{"compound": "α-AlF3(01-12) at its sixfold-coordinated site", "system": "vacancy left by removing a top Al atom (originally bonded to 6 F) and 3 F, 1.92 nm² cell", "method": "rev-vdW-DF2//r2SCAN+rVV10", "remark": "not checked against measurements", "change in energy once the other metal atoms can change sites [eV]": -0.43}